## trigonal MoReS2Te2 [P3m1], +1.6% isotropic strain within the (0001) plane
LDA results
density of states within about 0.2 eV of the Fermi level: 0.486 states/eV per atom